Computed values

We ran PBE on PdNiZn2 in Pmmm and found that its volume per atom is 13.3 Å3/atom. When Al on the Sn site (Al_Sn) in SnSi3Ge4 in P-43m (on 1 of 4 sublattice sites) is calculated with r2SCAN, the computed largest spacing between adjacent energy levels near the Fermi level is 0.562 eV and the computed energy gap between occupied and unoccupied states is 0.000 eV. When Zr3WRu2Si3(010) in Amm2 (thickness t = 5.9 Å) is calculated with PBE, the mean nearest-neighbor separation is 2.567 Å, the z_max − z_min of the slab's atomic positions is 4.503 Å and the closest atom–atom distance is 2.411 Å. When MnFePdNi in Pmm2 is calculated with PET-OMat-S (machine-learned potential), the volume per atom is 13.1 Å3/atom.